mitrofanovite Pt3Te4 (R-3m, #166), aluminum-for-platinum substitution (Al_Pt) (next to 3 Pt and 3 Te), 1 in 12
functional: MS-PBEl
remark: doubtful: it includes the strain energy of another functional's geometry
substitutional energy: 0.45 eV

L12 TiIr3 (Pm-3m, #221), lanthanum-for-titanium substitution (La_Ti), 1 in 8
functional: LDA
remark: doubtful: it includes the strain energy of another functional's geometry
substitutional energy: 3.32 eV

Rh (Fm-3m), Gd substituting for Rh, 1 in 27
functional: PET-OMat-S (machine-learned potential)
substitutional energy: -0.20 eV

TiSi4TaC6 (P3m1, #156), germanium-for-silicon substitution (Ge_Si) (site 1 of 4), 1 in 16
functional: HSE06
substitutional energy: 1.24 eV

Rb2SeF4Br2 (I4/mmm), Cs substituting for Rb, 1 in 8
functional: mBEEF
remark: doubtful: it includes the strain energy of another functional's geometry
substitutional energy: 0.00 eV

MgYCu2 (Fm-3m, #225), lanthanum-for-yttrium substitution (La_Y), 1 in 8
functional: r2SCAN+SOC
remark: doubtful: it includes the strain energy of another functional's geometry
substitutional energy: 0.31 eV

Ta5Nb2MoC8 (C2/m), Bi substituting for Ta (site 1 of 4), 1 in 10
functional: r2SCAN+D3(BJ)
substitutional energy: 7.93 eV

tetragonal Pt3Al (P4/mbm, #127), sodium-for-platinum substitution (Na_Pt) (site 3 of 3), 1 in 24
functional: r2SCAN+D3(BJ)
remark: doubtful: a label or description may not fit the structure that was computed
substitutional energy: 0.89 eV

Ba2ZnO3 (C2/c, #15), arsenic-for-oxygen substitution (As_O) (site 1 of 4), 1 in 12
functional: HSE06
remark: doubtful: it includes the strain energy of another functional's geometry
substitutional energy: 4.84 eV

Ti6Pt7Al16 (Fm-3m, #225), gold-for-platinum substitution (Au_Pt) (site 1 of 2), 1 in 7
functional: SCAN
remark: doubtful: it includes the strain energy of another functional's geometry
substitutional energy: 1.98 eV

bcc Fe (Im-3m, #229), magnesium at a substitutional site (Mg_Fe), 1 in 32
functional: r2SCAN
substitutional energy: 0.94 eV

In5AlSb6 (P3m1, #156), tellurium-for-antimony substitution (Te_Sb) (site 4 of 6), 1 in 18
functional: LDA
remark: doubtful: it includes the strain energy of another functional's geometry
substitutional energy: 0.18 eV

MgB7 (C2/m, #12), tin-for-magnesium substitution (Sn_Mg) (12-fold site), 1 in 8
functional: MACE-MPA-0 (machine-learned potential)
substitutional energy: 4.17 eV

U3O8 (Cmcm, #63), hafnium-for-uranium substitution (Hf_U) (site 1 of 3), 1 in 12
functional: r2SCAN
substitutional energy: 1.03 eV

YAl3C3 (P6_3/mmc, #194), lead-for-aluminum substitution (Pb_Al) (3-fold site), 1 in 18
functional: LAK
remark: doubtful: it includes the strain energy of another functional's geometry
substitutional energy: 5.25 eV

LaCoBN (P4/nmm), C substituting for B, 1 in 8
functional: r2SCAN
substitutional energy: 1.00 eV

Re3SnS4Te4 (R3m), Se substituting for S (next to 3 Re), 1 in 16
functional: PBEsol
substitutional energy: 0.39 eV

TiV8Mo3 (P3m1, #156), tantalum-for-vanadium substitution (Ta_V) (site 1 of 4), 1 in 24
functional: HSE06
substitutional energy: 0.65 eV

KFeTi2O6 (C2/c, #15), sulfur-for-oxygen substitution (S_O) (site 3 of 3), 1 in 24
functional: HSE06
remark: not the ground state
substitutional energy: 2.88 eV

Ba2IrO4 (I4/mmm, #139), silicon-for-oxygen substitution (Si_O) (next to 1 Ir), 1 in 20
functional: SevenNet-l3i5 (machine-learned potential)
substitutional energy: 6.54 eV

V3Co (Pm-3n), Li substituting for Co, 1 in 8
functional: PBEsol
substitutional energy: 2.71 eV

ordered In0.25Al0.75P (R3m, #160), titanium-for-indium substitution (Ti_In), 1 in 4
functional: TM
remark: doubtful: it includes the strain energy of another functional's geometry
substitutional energy: -0.21 eV

Ni4Cu3Zn (I4/mmm, #139), aluminum-for-zinc substitution (Al_Zn), 1 in 4
functional: HSE06
substitutional energy: -1.58 eV

Zr2Pd9Ge (P4/mmm, #123), scandium-for-zirconium substitution (Sc_Zr), 1 in 4
functional: TM
remark: doubtful: it includes the strain energy of another functional's geometry
substitutional energy: -0.25 eV